Relaxed structures from a DFT study of interstitial Cu at the threading mixed (a+c) dislocation in ZnO (P63mc)

They can include metastable forms and reference structures, such as a clean host or a free molecule. Learned potentials proposed many of the starting structures, and made any amorphous part.

The defect in the dipole's cell (CuO336Zn336, charge -1), relaxed in r2SCAN:
673
Lattice="19.4025 -19.5811 2.2742 19.1206 19.5811 -3.3933 0 0 10.4225" pbc="T T T"
O 21.901 9.296 -1.959
O 17.102 12.107 -2.008
O 23.558 12.123 -1.982
O 20.351 12.103 -1.923
O 15.622 14.985 -1.878
O 18.91 14.915 -1.797
O 22.147 14.924 -1.805
Zn 28.35 7.506 -1.743
Zn 13.815 10.282 -1.678
Zn 26.724 10.257 -1.599
O 17.674 17.724 -1.56
O 20.887 17.716 -1.582
Zn 25.156 7.481 -1.416
Zn 17.022 10.205 -1.43
Zn 23.515 10.257 -1.382
Zn 15.458 13.047 -1.434
Zn 25.182 13.06 -1.394
Zn 26.891 4.735 -1.349
Zn 18.694 7.414 -1.318
Zn 21.953 7.451 -1.281
Zn 20.28 10.223 -1.328
Zn 18.717 13.009 -1.29
Zn 21.963 13.036 -1.274
Zn 20.518 4.662 -1.113
Zn 23.742 4.676 -1.145
Zn 17.281 15.822 -1.131
Zn 20.535 15.823 -1.107
Zn 28.884 2.087 -0.998
Zn 35.77 0.934 -0.914
Zn 32.561 1.289 -0.868
Zn 25.753 1.908 -0.907
Zn 19.296 18.62 -0.857
Zn 19.356 1.904 -0.836
Zn 22.558 1.898 -0.844
Zn 30.664 -0.541 -0.733
Zn 27.695 -0.851 -0.562
O 32.903 4.763 -0.617
Zn 24.52 -0.894 -0.539
O 8.46 1.941 -0.52
O 11.656 1.889 -0.544
Zn 34.602 3.759 -0.382
O 7.222 4.699 -0.293
O 31.683 -4.415 -0.153
Zn 26.538 -3.674 -0.215
Zn 13.015 0.566 -0.23
O 10.554 4.622 -0.139
O 9.025 7.462 -0.103
Zn 29.844 -3.588 -0.043
Zn 3.664 0.917 0.045
Zn 6.86 0.932 0.015
Zn 10.037 0.879 -0.006
O 10.684 10.294 0.022
Zn 17.022 -3.74 0.144
O 29.887 4.767 0.078
O 12.308 7.381 0.148
Zn 5.591 3.731 0.248
O 28.269 7.532 0.221
Zn 8.84 3.714 0.3
O 13.959 4.405 0.337
O 13.867 10.306 0.319
Zn 31.613 -6.357 0.409
Zn 7.362 6.534 0.425
O 26.662 10.295 0.368
Zn 12.131 3.576 0.502
Zn 31.579 3.964 0.489
O 15.473 7.363 0.471
O 12.349 -4.72 0.647
O 26.862 4.705 0.617
Zn 10.598 6.467 0.587
O 25.123 7.483 0.552
O 17.058 10.231 0.557
O 23.486 10.281 0.591
O 15.504 13.108 0.553
O 25.124 13.114 0.578
Zn 15.572 -6.565 0.691
Zn 29.942 6.639 0.654
O 18.721 7.403 0.668
O 21.953 7.442 0.695
O 20.284 10.239 0.651
O 18.727 13.05 0.692
O 21.938 13.079 0.703
O 10.743 -7.485 0.813
O 33.856 -1.739 0.752
O 17.25 4.549 0.763
O 23.748 4.644 0.829
Zn 12.23 9.275 0.769
Zn 28.332 9.388 0.832
Zn 33.334 -3.662 0.896
O 20.535 4.621 0.872
Zn 13.828 6.326 0.92
Zn 13.784 12.197 0.948
O 17.28 15.882 0.851
O 20.511 15.883 0.873
Zn 14.004 -9.342 0.958
Zn 14.047 -3.895 1.048
O 28.969 1.966 0.968
O 35.756 1.002 1.066
O 32.567 1.352 1.085
O 19.374 1.831 1.15
O 22.584 1.846 1.139
O 25.792 1.854 1.075
Zn 26.774 6.596 1.099
Zn 15.398 9.265 1.058
Zn 25.123 9.35 1.139
O 19.255 18.687 1.12
O 7.59 -7.467 1.197
Zn 12.422 -6.581 1.231
O 9.299 -4.69 1.218
O 30.618 -0.581 1.221
O 16.164 1.716 1.168
Zn 28.489 3.839 1.196
Zn 17.074 6.471 1.242
Zn 18.656 9.293 1.246
Zn 17.072 12.097 1.216
Zn 15.581 3.625 1.342
Zn 23.579 6.536 1.326
Zn 21.909 9.32 1.276
Zn 20.341 12.095 1.308
Zn 23.567 12.126 1.257
Zn 15.557 14.953 1.251
Zn 10.815 -9.333 1.419
O 24.531 -0.953 1.441
O 27.682 -0.918 1.406
Zn 20.345 6.521 1.369
Zn 18.895 14.877 1.411
Zn 22.135 14.901 1.425
O 6.205 -4.638 1.48
O 11.326 -1.949 1.514
O 14.912 -1.39 1.539
O 18.111 -1.02 1.545
O 21.329 -0.959 1.478
Zn 35.521 -0.927 1.47
Zn 18.898 3.727 1.542
Zn 25.365 3.739 1.481
Zn 32.504 -0.651 1.612
Zn 22.159 3.735 1.572
O 34.527 3.87 1.571
Zn 20.869 17.675 1.641
Zn 9.249 -6.572 1.715
O 8.17 -1.826 1.66
O 12.968 0.586 1.725
Zn 17.661 17.661 1.655
Zn 10.948 -3.837 1.77
O 20.113 -3.756 1.846
O 23.316 -3.749 1.753
O 26.553 -3.744 1.771
O 4.973 -1.835 1.761
Zn 24.205 0.953 1.847
Zn 27.442 1.003 1.789
Zn 30.683 1.472 1.822
Zn 17.82 0.909 1.913
Zn 20.991 0.949 1.883
Zn 34.23 1.958 1.884
O 23.356 -14.889 1.965
O 21.889 -6.55 2.017
O 25.126 -6.549 1.975
O 29.866 -3.675 1.958
O 3.679 0.959 2.024
O 6.884 0.982 1.993
O 10.052 0.952 1.966
O 20.139 -14.887 2.058
O 21.894 -12.119 2.118
O 25.14 -12.112 2.074
O 23.556 -9.335 2.086
O 26.817 -9.328 2.114
O 28.396 -6.524 2.085
O 16.955 -3.881 2.103
Zn 7.827 -3.713 2.097
Zn 29.342 -1.75 2.105
Zn 14.853 0.63 2.091
O 20.331 -9.345 2.21
O 18.683 -6.591 2.224
Zn 4.637 -3.722 2.241
Zn 22.944 -1.85 2.187
Zn 26.136 -1.843 2.178
O 5.61 3.775 2.231
O 16.974 -14.83 2.28
O 18.686 -12.093 2.305
Zn 19.754 -1.855 2.258
Zn 13.041 -1.445 2.334
Zn 9.827 -0.97 2.345
O 31.388 3.667 2.344
O 8.88 3.778 2.289
Zn 19.863 -18.69 2.379
O 31.663 -6.377 2.403
Zn 16.578 -1.97 2.364
Zn 6.594 -0.92 2.436
O 7.378 6.567 2.407
O 17.109 -9.329 2.497
Zn 21.74 -4.65 2.507
Zn 24.935 -4.645 2.457
Zn 28.191 -4.601 2.502
Zn 3.378 -0.937 2.494
O 12.213 3.674 2.505
Zn 21.77 -15.878 2.564
Zn 33.059 4.663 2.618
O 10.639 6.5 2.574
O 29.856 6.536 2.619
Zn 18.589 -15.888 2.704
Zn 23.53 -13.063 2.681
O 15.481 -12.075 2.655
Zn 25.186 -10.25 2.718
Zn 23.519 -7.452 2.658
Zn 26.751 -7.435 2.68
O 15.482 -6.544 2.655
Zn 18.618 -4.692 2.701
Zn 11.735 1.745 2.675
Zn 5.29 1.88 2.713
Zn 8.498 1.875 2.713
Zn 20.321 -13.072 2.793
Zn 21.972 -10.269 2.773
Zn 28.43 -10.242 2.81
Zn 20.339 -7.473 2.79
Zn 2.083 1.851 2.757
O 12.275 9.278 2.767
O 28.261 9.323 2.798
O 13.914 -9.304 2.923
Zn 30.013 -7.382 2.875
Zn 31.509 -4.445 2.906
O 13.844 -3.659 2.907
O 33.367 -3.603 2.919
Zn 7.241 4.667 2.934
O 13.883 6.323 2.924
Zn 18.775 -10.254 2.976
O 13.844 12.209 2.955
Zn 17.151 -13.037 3.056
O 12.309 -12.046 3.135
Zn 17.158 -7.464 3.096
Zn 10.54 4.58 3.074
O 26.704 6.513 3.069
Zn 9.003 7.453 3.119
O 15.44 9.25 3.055
O 25.086 9.309 3.108
O 12.329 -6.502 3.199
Zn 15.497 -4.655 3.2
O 28.367 3.684 3.168
O 17.111 6.431 3.232
O 18.678 9.273 3.23
Zn 10.637 10.292 3.241
O 17.108 12.102 3.208
O 23.564 12.118 3.229
Zn 15.59 -10.238 3.333
O 15.648 3.544 3.349
Zn 30.037 4.708 3.294
O 20.344 6.476 3.349
O 23.544 6.479 3.3
O 21.904 9.292 3.252
O 20.361 12.092 3.288
O 15.743 14.982 3.271
O 10.731 -9.278 3.386
O 35.473 -0.873 3.44
Zn 12.245 7.372 3.357
O 18.979 14.89 3.398
O 22.174 14.915 3.401
Zn 13.988 -12.985 3.504
O 18.908 3.659 3.532
O 25.296 3.655 3.455
Zn 13.846 4.404 3.519
Zn 28.356 7.492 3.462
Zn 13.811 10.287 3.528
Zn 14.002 -7.46 3.567
O 32.466 -0.608 3.566
O 22.128 3.665 3.554
Zn 26.729 10.251 3.61
O 17.737 17.725 3.644
O 20.919 17.711 3.623
O 9.162 -6.502 3.682
O 10.805 -3.702 3.732
Zn 15.411 7.355 3.683
Zn 15.463 13.056 3.748
Zn 12.407 -10.207 3.791
O 24.141 0.875 3.83
O 27.36 0.917 3.781
O 30.591 1.253 3.791
Zn 25.158 7.48 3.796
Zn 17.022 10.201 3.78
Zn 23.518 10.253 3.83
Zn 25.186 13.056 3.816
Zn 12.514 -4.668 3.896
Zn 33.828 -1.894 3.944
O 17.78 0.836 3.889
O 20.947 0.873 3.863
O 34.199 2.078 3.861
Zn 26.889 4.736 3.864
Zn 18.693 7.412 3.893
Zn 21.953 7.449 3.931
Zn 20.283 10.215 3.884
Zn 18.728 12.994 3.921
Zn 21.969 13.03 3.936
Zn 17.21 4.604 3.973
Zn 10.84 -7.444 4.06
O 7.737 -3.633 4.067
O 29.202 -1.892 4.092
O 14.774 0.576 4.051
Zn 20.515 4.663 4.099
Zn 23.738 4.679 4.067
Zn 17.411 15.818 4.076
Zn 20.579 15.821 4.106
O 4.583 -3.658 4.217
O 19.7 -1.929 4.236
O 22.889 -1.917 4.167
O 26.078 -1.915 4.162
Zn 28.898 2.076 4.211
O 16.579 -2.098 4.339
O 12.955 -1.314 4.295
O 9.736 -0.878 4.33
Zn 35.741 0.896 4.27
Zn 32.512 1.264 4.304
Zn 25.745 1.92 4.306
O 19.863 -18.638 4.359
Zn 7.633 -7.455 4.443
O 24.852 -4.701 4.437
O 6.522 -0.845 4.415
Zn 30.656 -0.645 4.386
Zn 16.149 1.858 4.379
Zn 19.352 1.907 4.377
Zn 22.551 1.904 4.37
Zn 19.35 18.63 4.358
O 21.772 -15.837 4.542
Zn 9.333 -4.718 4.467
O 21.658 -4.701 4.48
O 28.03 -4.722 4.496
O 3.325 -0.872 4.472
O 23.475 -7.474 4.633
O 32.958 4.833 4.565
O 18.567 -15.835 4.677
O 23.523 -13.034 4.657
O 21.936 -10.261 4.745
O 25.174 -10.246 4.697
O 26.725 -7.473 4.664
O 18.511 -4.757 4.666
Zn 6.203 -4.659 4.72
Zn 21.303 -0.883 4.709
Zn 24.485 -0.881 4.679
Zn 27.643 -0.832 4.657
O 2.03 1.908 4.733
O 5.243 1.937 4.69
O 8.458 1.941 4.692
O 11.655 1.89 4.668
O 20.293 -13.043 4.765
O 28.451 -10.237 4.799
O 20.267 -7.493 4.758
Zn 11.248 -2.072 4.757
Zn 14.884 -1.301 4.774
Zn 18.094 -0.904 4.77
Zn 34.604 3.759 4.809
O 18.714 -10.251 4.943
O 30.037 -7.403 4.876
O 31.331 -4.556 4.863
Zn 8.135 -1.876 4.891
O 7.222 4.7 4.919
O 17.094 -13.002 5.02
Zn 23.265 -3.683 4.989
Zn 26.426 -3.68 5.006
Zn 4.948 -1.872 4.991
Zn 13.014 0.567 4.982
Zn 18.292 -17.735 5.132
O 17.058 -7.505 5.061
Zn 20.105 -3.673 5.083
Zn 29.476 -3.666 5.114
O 10.554 4.624 5.073
O 9.027 7.466 5.111
Zn 23.396 -14.923 5.2
Zn 25.095 -6.508 5.204
O 15.333 -4.766 5.154
Zn 6.858 0.932 5.225
Zn 10.035 0.88 5.205
O 10.691 10.306 5.238
Zn 20.204 -14.931 5.298
Zn 25.146 -12.12 5.307
O 15.504 -10.262 5.297
Zn 23.563 -9.314 5.323
Zn 26.791 -9.325 5.345
Zn 21.89 -6.497 5.253
Zn 28.32 -6.522 5.319
Zn 3.659 0.916 5.253
O 29.849 4.802 5.263
Zn 21.932 -12.126 5.358
Zn 17.015 -3.74 5.355
O 12.309 7.384 5.36
O 28.251 7.547 5.427
Zn 17.082 -14.889 5.531
O 13.889 -13.033 5.465
Zn 20.369 -9.321 5.453
O 13.89 -7.514 5.53
Zn 18.72 -6.534 5.469
Zn 5.591 3.731 5.458
Zn 8.84 3.715 5.511
O 13.96 4.405 5.548
O 13.87 10.308 5.524
Zn 18.758 -12.109 5.551
Zn 31.57 -6.364 5.644
Zn 7.364 6.535 5.637
O 26.656 10.301 5.578
Zn 17.179 -9.335 5.741
Cu 31.63 -2.916 5.681
Zn 12.131 3.577 5.713
Zn 31.595 4.167 5.652
O 15.474 7.363 5.681
O 15.518 13.121 5.74
O 12.316 -10.263 5.756
O 26.859 4.703 5.832
Zn 10.6 6.468 5.799
O 25.12 7.482 5.764
O 17.058 10.228 5.769
O 23.483 10.281 5.803
O 25.121 13.117 5.789
Zn 15.578 -12.119 5.892
Zn 15.571 -6.571 5.903
O 12.347 -4.726 5.857
Zn 29.925 6.669 5.858
O 18.722 7.402 5.879
O 21.952 7.441 5.908
O 20.283 10.239 5.864
O 18.728 13.056 5.904
O 21.937 13.08 5.913
O 10.743 -7.491 6.024
O 34.003 -1.591 5.956
O 17.252 4.548 5.974
O 23.752 4.639 6.042
Zn 12.233 9.278 5.982
Zn 28.327 9.398 6.044
O 20.538 4.618 6.084
Zn 13.828 6.326 6.132
O 17.303 15.888 6.057
O 20.518 15.885 6.087
Zn 14.003 -9.349 6.168
O 29.041 1.959 6.195
Zn 13.806 12.195 6.15
Zn 14.044 -3.906 6.258
O 30.956 -1.241 6.256
O 35.782 1.064 6.257
O 32.528 1.364 6.296
O 25.827 1.846 6.291
Zn 26.771 6.596 6.313
Zn 15.397 9.264 6.271
O 19.266 18.69 6.332
Zn 12.418 -12.103 6.385
O 7.594 -7.472 6.408
Zn 12.421 -6.586 6.442
O 9.303 -4.693 6.429
Zn 33.911 -3.464 6.423
O 16.168 1.716 6.379
O 19.382 1.83 6.362
O 22.599 1.843 6.353
Zn 28.49 3.841 6.393
Zn 25.121 9.349 6.35
Zn 17.076 12.091 6.423
Zn 17.074 6.47 6.454
Zn 23.579 6.533 6.538
Zn 18.656 9.29 6.459
Zn 21.908 9.319 6.488
Zn 20.342 12.094 6.519
Zn 23.567 12.126 6.468
Zn 10.815 -9.34 6.629
O 27.79 -0.923 6.637
Zn 15.582 3.625 6.554
Zn 20.345 6.519 6.581
Zn 15.658 14.895 6.576
Zn 18.916 14.875 6.642
Zn 22.141 14.899 6.64
O 6.217 -4.642 6.689
O 11.33 -1.951 6.725
O 21.345 -0.959 6.691
O 24.567 -0.954 6.658
Zn 35.667 -0.841 6.699
Zn 25.368 3.732 6.694
O 14.917 -1.386 6.753
O 18.119 -1.019 6.757
Zn 18.9 3.726 6.754
Zn 22.162 3.732 6.785
O 34.518 3.891 6.768
Zn 9.251 -6.575 6.926
O 8.176 -1.827 6.871
Zn 32.617 -0.522 6.903
O 12.97 0.587 6.937
Zn 17.682 17.662 6.884
Zn 20.878 17.675 6.861
Zn 10.95 -3.839 6.982
O 23.326 -3.745 6.969
O 26.582 -3.747 6.991
O 4.987 -1.837 6.97
Zn 27.491 1.006 7.002
O 18.226 -17.672 7.107
O 20.119 -3.753 7.059
Zn 17.825 0.91 7.125
Zn 21.002 0.949 7.095
Zn 24.227 0.955 7.06
Zn 30.784 1.863 7.105
Zn 34.24 1.982 7.066
O 23.355 -14.891 7.176
O 21.889 -6.545 7.229
O 25.126 -6.542 7.186
O 29.864 -3.767 7.189
O 3.687 0.962 7.234
O 6.888 0.983 7.204
O 10.054 0.953 7.177
O 20.137 -14.893 7.269
O 21.895 -12.121 7.33
O 25.139 -12.114 7.287
O 23.558 -9.334 7.3
O 26.816 -9.333 7.329
O 28.385 -6.53 7.306
O 16.956 -3.879 7.315
Zn 7.833 -3.714 7.308
Zn 14.855 0.631 7.302
O 20.334 -9.342 7.422
O 18.687 -6.586 7.435
Zn 22.968 -1.843 7.401
Zn 26.191 -1.832 7.379
Zn 29.404 -1.821 7.356
O 5.614 3.78 7.442
O 16.984 -14.83 7.494
O 18.692 -12.092 7.517
Zn 4.654 -3.723 7.453
Zn 19.765 -1.85 7.471
Zn 13.046 -1.448 7.545
O 8.882 3.781 7.501
O 31.381 3.779 7.495
Zn 19.851 -18.693 7.584
O 31.683 -6.328 7.646
Zn 16.584 -1.967 7.575
Zn 9.832 -0.969 7.556
Zn 6.604 -0.918 7.647
O 7.382 6.575 7.619
O 17.118 -9.317 7.706
Zn 21.746 -4.645 7.72
Zn 24.95 -4.636 7.675
Zn 3.4 -0.934 7.707
O 12.213 3.675 7.717
Zn 21.769 -15.881 7.774
Zn 28.203 -4.622 7.805
O 10.639 6.503 7.786
O 29.851 6.562 7.823
Zn 18.587 -15.903 7.91
Zn 23.53 -13.065 7.893
O 15.506 -12.048 7.857
Zn 25.184 -10.253 7.933
Zn 23.519 -7.449 7.868
Zn 26.74 -7.443 7.894
O 15.483 -6.539 7.867
Zn 18.621 -4.687 7.913
Zn 11.737 1.745 7.887
Zn 5.296 1.885 7.924
Zn 8.501 1.877 7.925
Zn 33.096 4.682 7.863
Zn 20.322 -13.078 8.003
Zn 21.973 -10.27 7.984
Zn 28.436 -10.237 8.023
Zn 20.341 -7.47 8.001
Zn 2.097 1.859 7.968
O 12.277 9.28 7.978
O 28.259 9.333 8.01
O 13.917 -9.298 8.134
Zn 30.022 -7.366 8.078
O 13.842 -3.658 8.115
Zn 7.244 4.674 8.145
O 13.884 6.323 8.135
O 13.869 12.188 8.15
Zn 18.778 -10.252 8.187
Zn 31.626 -4.425 8.234
Zn 17.157 -13.036 8.266
Zn 17.162 -7.454 8.308
O 33.489 -3.558 8.281
Zn 10.54 4.583 8.285
O 26.706 6.515 8.282
Zn 9.006 7.465 8.329
O 15.444 9.246 8.267
O 25.083 9.311 8.32
O 12.313 -12.039 8.352
O 12.328 -6.499 8.41
Zn 15.498 -4.649 8.411
O 28.384 3.701 8.365
O 17.113 6.43 8.443
O 18.677 9.276 8.442
Zn 10.649 10.313 8.45
Zn 15.601 -10.217 8.545
Zn 30.027 4.762 8.544
O 23.544 6.477 8.512
O 10.728 -9.274 8.596
O 15.649 3.544 8.56
O 20.345 6.476 8.561
Zn 12.246 7.374 8.569
Zn 14.02 -12.928 8.721
O 35.516 -0.829 8.664
O 25.302 3.649 8.667
O 18.91 3.658 8.743
Zn 13.847 4.405 8.73
Zn 14.002 -7.454 8.777
O 32.458 -0.575 8.833
O 22.131 3.661 8.765
O 9.161 -6.5 8.893
O 10.805 -3.702 8.944
Zn 15.413 7.352 8.895
Zn 12.407 -10.194 9
O 24.149 0.866 9.04
O 27.373 0.905 8.982
O 30.63 1.355 8.984
O 34.228 2.095 9.04
Zn 12.515 -4.666 9.109
O 17.782 0.834 9.101
O 20.952 0.869 9.074
Zn 33.883 -1.806 9.203
Zn 17.212 4.603 9.184
Zn 10.84 -7.44 9.272
O 7.737 -3.632 9.279
O 29.329 -1.875 9.336
O 14.775 0.576 9.262
O 4.584 -3.656 9.429
O 19.709 -1.93 9.448
O 22.911 -1.919 9.379
O 26.123 -1.916 9.355
O 12.957 -1.315 9.506
O 9.736 -0.878 9.541
O 19.877 -18.629 9.567
O 16.584 -2.098 9.55
O 6.523 -0.844 9.626
Zn 16.151 1.857 9.59
Zn 7.63 -7.452 9.655
Zn 9.332 -4.717 9.679
O 21.686 -4.694 9.693
O 24.925 -4.678 9.655
O 3.329 -0.87 9.684
O 21.778 -15.829 9.753
O 23.493 -7.459 9.844
O 28.242 -4.621 9.796
O 18.576 -15.814 9.884
O 23.529 -13.026 9.87
O 25.187 -10.229 9.911
O 26.762 -7.434 9.878
O 18.521 -4.754 9.878
Zn 6.204 -4.658 9.932
Zn 21.319 -0.889 9.918
O 2.037 1.911 9.944
O 5.246 1.937 9.901
O 20.298 -13.033 9.976
O 21.943 -10.252 9.956
O 28.461 -10.22 10.011
O 20.274 -7.487 9.969
Zn 11.249 -2.071 9.968
Zn 14.888 -1.301 9.982
Zn 18.102 -0.906 9.98
O 30.074 -7.375 10.075
Zn 8.136 -1.876 10.103
O 17.093 -12.996 10.231
O 18.716 -10.246 10.155
Zn 23.308 -3.686 10.194
Zn 4.951 -1.871 10.205
Zn 18.321 -17.707 10.346
O 17.06 -7.501 10.274
Zn 20.122 -3.675 10.292
Zn 23.402 -14.916 10.411
Zn 25.115 -6.493 10.417
O 15.335 -4.76 10.365
Zn 20.213 -14.92 10.51
Zn 25.153 -12.107 10.518
O 15.505 -10.258 10.51
Zn 23.57 -9.302 10.533
Zn 21.899 -6.494 10.465
Zn 28.365 -6.471 10.523
Zn 21.937 -12.118 10.569
Zn 26.805 -9.297 10.555
Zn 17.081 -14.884 10.737
O 13.892 -13.025 10.682
Zn 20.373 -9.317 10.664
O 13.891 -7.508 10.74
Zn 18.725 -6.532 10.681
Zn 18.76 -12.106 10.761
O 12.316 -10.251 10.964
Zn 17.182 -9.331 10.954
Zn 15.585 -12.111 11.115
Zn 12.418 -12.087 11.594
O 18.248 -17.657 12.32
